Within GGA-PBEsol, Ca₂Ir₂O₅ (P4/mmm, tetragonal) is found to have a net magnetic moment μ of 0.17 μB/atom.